Computed values

formula	space group	functional	result
orthorhombic Ga4 Ni1 Sm1	Cmcm	r2SCAN	field gradient Vzz (Ni) -1.71 ×10²¹ V/m²; field gradient's asymmetry (Ni) 0.10; quadrupole coupling size (Ni) 6.69 MHz; highest NQR line (Ni) 3.35 MHz
CuAl2-type Ta2Ni	I4/mcm	r2SCAN	mean Bader charge (Ta) 0.64 e; mean Bader charge (Ni) -1.29 e
tetragonal Ca1 Mg1 Pt2 Sc1	I-4m2	r2SCAN	elastic constant (C11) 108 GPa; elastic constant (C12) 65.2 GPa; elastic constant (C13) 73.2 GPa; elastic constant (C33) 163 GPa; elastic constant (C44) 20.3 GPa; elastic constant (C66) 45.7 GPa
tetragonal Ag1 Y4	I4/mmm	r2SCAN	magnetic moment 0.00 μB per atom
orthorhombic Mg1 Mo1 O4 Zn1	Imma	r2SCAN+U	hole mass (along b) 1.8 m_e; hole mass (along c) 1.9 m_e; hole mass (along a) 3.3 m_e
ScZnGe2	I4/mmm	r2SCAN	electrons per atom (filled shells, Sc 3d) 2.1; band centre from the Fermi level (filled shells, Sc 3d) -2.31 eV; electrons per atom (filled shells, Zn 3d) 9.9; band centre from the Fermi level (filled shells, Zn 3d) -7.84 eV; electrons per atom (filled shells, Ge 4s) 1.5; band centre from the Fermi level (filled shells, Ge 4s) -8.56 eV
trigonal As1 Cl2 Ir1	P3m1	r2SCAN+rVV10	formation energy -0.67 eV per atom
rhombohedral As3 La8 S1 Se4	R-3m	r2SCAN+rVV10	wavelength (dip in reflectance) 710 nm; reflectance (dip in reflectance) 6 %
tetragonal Cu4 Ge3 La2 Pt1	P-4m2	r2SCAN	formation energy -0.58 eV per atom
Ni5AlSi	P4/mmm	r2SCAN	states at the Fermi level per eV per atom of its element (Ni 3d) 0.75; states at the Fermi level per eV per atom of its element (Al 3p) 0.12; states at the Fermi level per eV per atom of its element (Si 3p) 0.27
tetragonal Ag1 Al3 La1	I-4m2	r2SCAN	interband ε2 (3 eV) 13; interband ε2 (5 eV) 7.6
orthorhombic Ga4 Pt1 Rh1 Sr2	Amm2	r2SCAN	nearest neighbours (Rh–Ga) 2.55 Å; nearest neighbours (Pt–Ga) 2.59 Å; nearest neighbours (Sr–Rh) 3.02 Å; nearest neighbours (Sr–Pt) 3.06 Å
orthorhombic As2 Na8 Te1	Immm	r2SCAN+rVV10 shifted to the HSE06 gap	refractive index at long wavelengths 2.57; electronic permittivity 6.62; refractive index at 589 nm 2.93; birefringence at long wavelengths 0.088; birefringence at 589 nm 0.167; onset of direct absorption at 1 per μm 1.24 eV
Mn2Cu4InSn	R-3m	r2SCAN	absorption of a small sphere in water (400 to 700 nm) 17 μm²/μm³; absorption of a small sphere in water (700 to 1350 nm) 7.6 μm²/μm³
monoclinic Co1 Li2 O6 Rh2	C2/m	r2SCAN+U shifted to the HSE06 gap	refractive index at long wavelengths 2.64; electronic permittivity 6.95; refractive index at 589 nm 2.78; birefringence at long wavelengths 0.807; birefringence at 589 nm 1.201; onset of direct absorption at 1 per μm 1.74 eV
triclinic C<sub>9</sub>H<sub>10</sub>N<sub>4</sub>O<sub>2</sub>S	P-1	r2SCAN+rVV10	electron mass (at 19° from [1−11]) 5.7 m_e; electron mass (at 29° from the normal to the bc plane) 8.2 m_e; electron mass (at 12° from b) 20 m_e
monoclinic Na3 S6 Sn2 U1	C2/m	r2SCAN	mean Bader basin volume (Na) 9.7 Å³; mean Bader basin volume (U) 18.6 Å³; mean Bader basin volume (Sn) 22.1 Å³; mean Bader basin volume (S) 31.9 Å³
trigonal Ir1 O6 Y1 Zr1	P-31c	r2SCAN	calculated least direct gap 0.37 eV; calculated band gap with spin-orbit coupling 0.28 eV
monoclinic Cu1 H1 Li1 O5 S1	P2<sub>1</sub>/m	r2SCAN+U	site moments (Cu) 0.74 μB
monoclinic O8 Pu1 S2 Tl1	C2/m	r2SCAN	volume 16.2 Å³ per atom
triclinic P1 Se3 Te1 Y1	P-1	r2SCAN+rVV10	hole mass (at 3° from the normal to the ac plane) 0.25 m_e; hole mass (along [101]) 1.3 m_e; hole mass (at 4° from [10−1]) 2.1 m_e
monoclinic As1 Ba1 Sb2	C2/m	r2SCAN+rVV10	permittivity at 633 nm (ε1) 13; permittivity at 633 nm (ε2) 13
tetragonal I1 K5 O2 Pd1	P4/mmm	r2SCAN+rVV10	quadrupole coupling size (I) 21.8 MHz; highest NQR line (I) 6.53 MHz
hexagonal Mn<sub>3</sub>Sn	P6<sub>3</sub>/mmc	r2SCAN	interband ε2 (3 eV) 12; interband ε2 (5 eV) 9.2
LaPd2Al10	Fmmm	r2SCAN	interband ε2 (0.5 eV) 129; interband ε2 (0.75 eV) 83; interband ε2 (1 eV) 62; interband ε2 (1.25 eV) 51; interband ε2 (1.5 eV) 38; interband ε2 (2 eV) 29
monoclinic Co1 Ni1 P2 Ti4	Pm	r2SCAN	interband ε2 (3 eV) 18; interband ε2 (5 eV) 9.4
CsLiGd2O4	Cmcm	r2SCAN	calculated band gap 3.86 eV
hexagonal S2 Sc1 Tl1	P6<sub>3</sub>/mmc	r2SCAN	electrons per atom (filled shells, Tl 6s) 1.8; band centre from the valence band top (filled shells, Tl 6s) -4.93 eV; electrons per atom (filled shells, Tl 6p) 0.9; electrons per atom (filled shells, Sc 3d) 1.6; electrons per atom (filled shells, S 3p) 4.8; band centre from the valence band top (filled shells, S 3p) -2.78 eV
Ba7AuBi2O2	I4/mmm	r2SCAN+rVV10	electrons per atom (filled shells, Bi 6p) 4.8; band centre from the Fermi level (filled shells, Bi 6p) -1.97 eV; electrons per atom (filled shells, O 2p) 5.3; band centre from the Fermi level (filled shells, O 2p) -4.02 eV
MgAg4Zn2	I4/mmm	r2SCAN	plasma frequency 7.36 eV; rms Fermi velocity 10.7 ×10⁵ m/s; resistivity times mean free path 10.4 ×10⁻¹⁶ Ω m²; lowest plasma frequency 7.29 eV; highest plasma frequency 7.40 eV; resistivity times mean free path along best axis 9.76 ×10⁻¹⁶ Ω m²
triclinic Dy2 O13 Te5	P-1	r2SCAN+rVV10	bulk modulus 48 GPa
tetragonal Pd9 Sc1 Zn2	P4/mmm	r2SCAN	wavelength (dip in reflectance) 700 nm; reflectance (dip in reflectance) 52 %